Calculated properties

Task: estimate the transition-state theory on ωB97M-V//r2SCAN+rVV10 result for the reaction OH* + toluidine → C7H8N* + H2O (toluidine = p-toluidine) on OH-terminated amorphous HfO2 (6.7 OH nm⁻²) (lateral cell area 1.19 nm², under 10 Pa of gas) (remark: not checked against measurements; one patch of a glass that a learned potential made).
Answer: decadic logarithm of the rate constant for release of the gaseous product from the surface in s⁻¹ at 250 °C 8.9